formula & functional & interfacial energy σ [J m⁻²] \\
\hline
ZrMo2 on AlGaN2(10-10) & r²SCAN & 0.32 \\
V$_{3}$Ir/GaAs(110) interface & r²SCAN & 1.51 \\
PdGa/ZnO(0001) interface & r²SCAN & 1.47 \\
MgIn/O-terminated diamond(001) interface & r²SCAN & -5.64 \\
Tl/CdTe(001) interface & r²SCAN & 0.19 \\
IrSi/Si(110) interface & r²SCAN & 1.16 \\
LaTe/AlN(0001) interface & r²SCAN & 1.71 \\
Sc$_{5}$Si$_{3}$/Si(111) interface, with Y segregation & r²SCAN & 0.31 \\
ScIn$_{3}$/4H-SiC(000-1) interface & r²SCAN & 1.15 \\
NbS on 4H-SiC(000-1) & r²SCAN & 1.59 \\
Ni$_{2}$Si/Si(001) interface, with N segregation & r²SCAN & 1.00 \\
NbPt$_{2}$/β-Ga$_{2}$O$_{3}$(100) interface & r²SCAN & 1.58 \\
Ta on Ge(111) & r²SCAN & 0.34 \\
Ta$_{3}$Sn/InGaP$_{2}$(001) interface & r²SCAN & 0.34 \\
PdSn$_{3}$/O-terminated diamond(111) interface & r²SCAN & -2.22 \\
ErSi/Si(110) interface, with Zn segregation & r²SCAN & 0.94 \\
Ti$_{3}$Pt$_{5}$/GaSb(001) interface & r²SCAN & 0.80 \\
ScNi/AlN(10-10) interface & r²SCAN & 1.06 \\
Re$_{2}$P/GaN(10-10) interface & r²SCAN & 1.94 \\
Y3Ge5 on Si(111) & r²SCAN & -0.25 \\
ZrCu5 on GaN(000-1) & r²SCAN & 0.64 \\
Hf3Si2 on Si(001), with segregated H & r²SCAN & 0.99 \\
ScB$_{2}$/AlN(10-10) interface & r²SCAN & 3.09 \\
LaCu$_{2}$/AlGaN$_{2}$(0001) interface & r²SCAN & 0.52 \\